Compound & System & Functional & Remark & Phonon frequency (below which 50% of the heat is carried) [THz] & Phonon mean free path (below which 50% of the heat is carried) [nm] \\
\hline
4H-silicon carbide & Si-site Hf (Hf_Si), 4H polytype, quasi-cubic Si site, charge q = 0, defect density 1 × 10²⁰ cm⁻³, T = 300 K, within the RTA & PBEsol (partly with r²SCAN force constants) + T-matrix and Boltzmann transport & the same calculation in r2SCAN missed its lab check; from a small supercell, whose images affect the defect strongly & 6.0 & 81 \\